[PBEsol+D3] LaAlSeS (Pm) (remark: doubtful: the cell and its end members may not have kept one structure): mixing energy relative to LaAlSe2 and LaAlS2 in the Pmn21 structure = 20.40 meV per atom
[r2SCAN] La2Al2Se3S (Pm) (remark: doubtful: the cell and its end members may not have kept one structure): mixing energy relative to LaAlSe2 and LaAlS2 in the Pmn21 structure = 9.761 meV per atom